We ran HSE06 (relaxed in HSE06) on interstitial F in a non-crystalline In-Ga-Zn mixed oxide (In:Ga:Zn = 4:2:3 by moles of metal) (per-site values, averaged) (remark: a learned potential made the glass; not checked against measurements; a lower hop is often missed; one hop doesn't show how mobile it is) and found that its lowest energy barrier for one F jump between sites at charge state -1 is 1.36 eV. When the reaction O-H* + O-Zr(OH)3* → (O)2Zr(OH)2* + H2O (condensation; following O-H* + ZrCl4 → O-ZrCl3* + HCl and then O-ZrCl3* + H2O → O-ZrCl2(OH)* + HCl and then O-ZrCl2(OH)* + H2O → O-ZrCl(OH)2* + HCl and then O-ZrCl(OH)2* + H2O → O-Zr(OH)3* + HCl; the grafted Zr is bonded to one O and two OH of the surface) on hydroxylated α-Al2O3(0001), with 15.3 bridging OH per nm² (1.37 nm² cell) is calculated with RPBE//r2SCAN+rVV10 (remark: not checked against measurements), the energy barrier is 0.75 eV, the reverse activation energy relative to the adsorbed products is 0.41 eV and the effective barrier with desorption included (largest climb from any state to a later one along the reaction path) is 0.81 eV. We ran ωB97M-V/C-PCM//B3LYP-D4 on In–As bond cleavage in InCl2(H2O)-AsH2 (a cluster model of InAs) by H3PO4 in aqueous solution (3 additional explicit H₂O, etchant at 1 mol L⁻¹, path starting with binding of the new group at the metal center) (remark: this method missed its lab check; includes the metal's uptake of water; the metal may hold too few waters) and found that its ΔG of the first intermediate (bond unbroken, new non-aqua ligand on the metal) vs. separated reactants at 25 °C is -13.6 kJ mol⁻¹ and its relative Gibbs energy of TS2 (2 H transfers, 25 °C, separated reactants = 0) is 51.6 kJ mol⁻¹. When substitutional nitrogen on the carbon site next to substitutional titanium on the silicon site in 4H-carborundum [P63mc, #186] (4H polytype, charge 0, spin 1/2, on the hexagonal site of C and the quasi-cubic site of Si, about Cs symmetry, nucleus: Ti with 3 C at 2.01 to 2.13 Å and 1 N at 2.11 Å, part of the defect and with the most spin) is calculated with DD-PBE0 on HSE06 geometries, the atomic spin population (Voronoi partitioning) is 0.813 electrons. When the reaction HBr* → Br* + H* on Si-terminated tetragonal WSi2(112) precovered with 6.4 Br per nm² (1.24 nm² of surface per periodic cell) is calculated with harmonic transition-state theory on rev-vdW-DF2 (remark: this method missed its lab check on clean surfaces' barriers; the surface itself rearranges; the layer has a lower arrangement that the search missed), the base-10 logarithm of the forward reaction rate constant in s⁻¹ at 200 °C is 8.1, the base-10 logarithm of the forward reaction rate constant in s⁻¹ at 300 °C is 8.8 and the base-10 logarithm of the forward reaction rate constant in s⁻¹ at 400 °C is 9.3. We ran r²SCAN on a Ga dangling bond (backed by three N) with Si in place of the Ga near the interface of SiO2 on GaN(1-100) (in the GaN, 0.6 Å away from interface 1) (remark: one site in one model; the same calculation in HSE06 missed its lab check) and found that its energy of the +2/+1 transition level relative to the valence-band edge of GaN is 0.95 eV and its energy of the +1/0 transition level relative to the valence-band edge of GaN is 2.26 eV. When nitrogen on a lattice site next to silicon on a lattice site in alpha-germanium (at the measured lattice, charge 0, spin 1/2, about Cs symmetry, nucleus: Ge with 4 Ge at 2.45 Å, 6.17 Å from the atom with the most spin, mean of 2 alike) is calculated with PBEsol on HSE06 geometries (remark: the isotropic part lacks core polarization), the a_iso(⁷³Ge) is -7.83 MHz and the anisotropic ⁷³Ge hyperfine coupling constant b (A∥ = a + 2b) is -0.86 MHz. When a Zr atom (bonded to 7 O at 1.99 to 2.71 Å; 6.9 Å from the defect's centre; 1.3 Å into the orthorhombic Hf0.5Zr0.5O2 from the interface) at interstitial H (charge +1; 1.0 Å into the amorphous SiO2 from the interface) in a stack of orthorhombic-phase (100) Hf0.5Zr0.5O2 on top of a-SiO2 is calculated with HSE06 ΔSCF (remark: atoms' shifts narrowly missed their lab check; one small model of the interface; the alloy is an ordered stand-in), the Zr 3d core-level shift (CLS) referenced to the same atom in the defect-free cell is 0.14 eV. When CH3CH(CH3)NCH2(a) → CH3CH(CH3)NCH(a) + H(a) on the Al-terminated (100) face of NiAl is calculated with harmonic transition-state theory on RPBE//rev-vdW-DF2, the base-10 logarithm of the forward reaction rate constant in s⁻¹ at 200 °C is 8.0, the base-10 logarithm of the forward reaction rate constant in s⁻¹ at 300 °C is 8.9, the base-10 logarithm of the forward reaction rate constant in s⁻¹ at 400 °C is 9.6, the lg(k_rev/s⁻¹) at 300 °C, site-normalised, unit coverages is 5.4 and the log10 of the reactive sticking probability at 300 °C is 0.0. When substitutional magnesium on the copper site next to substitutional magnesium on the copper site in cubic red copper oxide [Pn-3m, #224] (charge +2, atom: Mg with 4 O at 1.94 to 2.12 Å, part of the defect) is calculated with r2SCAN ΔSCF (remark: such values missed their lab check, which had only other elements; the frozen core may make Mg's shifts 10 to 20% too large), the Mg 2p BE shift referenced to the magnesium-on-copper defect with charge +1 is 0.51 eV, the Mg 2p BE shift due to initial-state effects, relative to the Mg-on-Cu defect at q = +1 is 0.53 eV and the final-state screening term in ΔE_B(Mg 2p) relative to Mg_Cu(q = +1) is -0.02 eV. We ran harmonic transition-state theory on r2SCAN+rVV10//rev-vdW-DF2 on the surface reaction of acac ligands with adsorbed CH3CH2OH to adsorbed Hacac and CH3CH2O on Cu(111) (Hacac: acetylacetone (enol), acac: acetylacetonate) (remark: the same calculation in rev-vdW-DF2 missed its lab check on barriers) and found that its lg(k_rev/s⁻¹) at 300 °C, site-normalised, unit coverages is 10.3. We ran optB88-vdW//rev-vdW-DF2 on adsorbed H2O → adsorbed OH + adsorbed H on Ru(0001) bearing 3.1 Me-amd ligands per nm² (1.59 nm² cell, Me-amd: N,N'-dimethylacetamidinate) (remark: the same calculation in rev-vdW-DF2 missed its lab check on clean surfaces' barriers) and found that its E_a from the adsorbed reactant is 0.48 eV and its reverse activation energy relative to the separately adsorbed products is 0.97 eV. When a Zn atom (bonded to 4 O at 1.92 to 2.18 Å) in non-crystalline In–Ga–Zn oxide with [In]:[Ga]:[Zn] = 1:3:6 (quenched sample no. 6, free of defects) is calculated with LAK on r2SCAN geometries (remark: such values missed their lab check; a learned potential made the glass), the ⁶⁷Zn quadrupolar coupling constant C_Q is 24.8 MHz. We ran harmonic transition-state theory on rev-vdW-DF2 on the decomposition of SiHCl3* to SiCl3* + H* over Co/Si-terminated CoSi(100) in the presence of coadsorbed CH2CHCH2 (3.4 nm⁻²) (1.17 nm² of surface per periodic cell) (remark: this method missed its lab check on clean surfaces' barriers; the layer rearranges into a higher form than its reference, and a lower one may exist; may be too fast, as any rise to the separated fragments isn't counted) and found that its base-10 logarithm of the forward reaction rate constant in s⁻¹ at 200 °C is 12.4, its base-10 logarithm of the forward reaction rate constant in s⁻¹ at 300 °C is 12.6, its base-10 logarithm of the forward reaction rate constant in s⁻¹ at 400 °C is 12.7 and its log10 of the probability of reaction per impinging gas molecule at 300 °C, provided the layer does not block it is 0.0. When the abstraction reaction SiCl(CH3)3 + GeH3 → Si(CH3)3 + GeH3Cl in the gas phase is calculated with ωB97X-D3(BJ), the ΔS‡ (298 K, 1 bar, doublet path, vs. separated reactants) is -143.1 J/(mol K) and the zero-point energy correction to the activation enthalpy from separated reactants (doublet pathway) is 7.2 kJ mol⁻¹. We ran PBEsol on randomly placed Cl atoms on Si sites in NiSi2 [Fm-3m] (12.1 per 100 lattice sites, or 18% of the Si sites) (remark: the lattice partly rebuilt itself on relaxing; a cell changed shape, which a film might not allow) and found that its typical nearest-neighbour Cl–Cl separation is 3.01 angstrom, its typical separation of Cl from its nearest Ni neighbour is 2.26 angstrom, its typical separation of Cl from its nearest Si neighbour is 2.39 angstrom, its typical nearest-neighbour Ni–Ni separation is 3.55 angstrom, its typical separation of Ni from its nearest Si neighbour is 2.26 angstrom and its typical nearest-neighbour Si–Si separation is 2.54 angstrom. We ran RPBE on diffusion of zinc along the Σ3 (112)[1-10] symmetrical tilt grain boundary in body-centered cubic molybdenum (remark: the same calculation in r2SCAN missed its lab check) and found that its sum of migration energy along [1-10] and any defect formation energy is 3.71 eV, its sum of migration energy along [11-1] and any defect formation energy is 3.49 eV, its activation energy in the easiest direction minus the bulk value is -0.43 eV and its minimum Q_gb plus segregation energy, relative to lattice diffusion is -0.59 eV. When the prereaction adduct in the vapor-phase silylation GaF3 + SiHCl3 → Ga(SiCl3)F2 + HF (singlet state) is calculated with PW6B95-D3(BJ)//ωB97X-D3(BJ) (remark: not checked against measurements), the enthalpy change from the free reactants at 298 K is -44.7 kJ mol⁻¹. We ran LAK on r2SCAN geometries on cubic SrTiO3 (Pm-3m) with F on 4.17% of the O sites (2.1×10²¹ cm⁻³) (periodic array of neutral dopants, at the undoped r2SCAN lattice, no spin-orbit coupling) (remark: not checked against measurements) and found that its calculated band gap E_g of the undoped host is 2.488 eV. When a surface O atom (bonded to Si; 2.8 Å below the adsorbate-free surface's top heavy atom) beside adsorbed atomic F on hydroxylated α-cristobalite SiO2(101) (single silanols, 4.9 OH/nm²) (surface coverage 0.61 nm⁻²) is calculated with r2SCAN+rVV10 (remark: at best metastable, as a reacted form is lower; a bond of the surface opens), the bond length d(O-Si) is 1.64 angstrom. When substitutional carbon on the phosphorus site next to substitutional cadmium on the indium site in zinc blende indium monophosphide [F-43m, #216] (charge -1, C3v symmetry, local vibrational mode: the 2nd highest of 2) is calculated with r²SCAN (remark: a nearby empty level may soften the modes too much; may depend on the cell's size and k-points; may lie within the host's longitudinal optical band), the vibrational frequency in the harmonic approximation is 348 1/cm. When diffusion of H along the Σ11 (113)[1-10] symmetric tilt GB in fcc Au is calculated with r²SCAN (remark: this method missed its lab check), the interstitial H migration energy along [1-10] is 0.20 eV and the interstitial H migration energy along [33-2] is 0.25 eV. When trigonal Ni2Al3 [P-3m1, #164] (D513, (10-11) plane sheared toward [-12-10], other stresses relaxed) is calculated with r²SCAN (remark: the indices depend on the axes' setting, which may be turned 180° about c from the usual one), the lowest phonon frequency at 24.5% shear strain (small-supercell wavevectors, translational modes excluded, negative if imaginary) is 1.89 THz. When an ordered monolayer of the phosphonic acid C6H2F5O3P (R-PO(OH)2 → RPO3H* + ½ H2, R = pentafluorophenyl) on clean tantalum (110) surface (molecular coverage 3.72 nm⁻², 2 per periodic cell) is calculated with BEEF-vdW on rev-vdW-DF2 geometries (remark: not checked against measurements), the grafting energy per molecule from the vapour onto the ungrafted surface (favourable when negative) is -2.95 eV and the substrate work function before coating is 5.00 eV.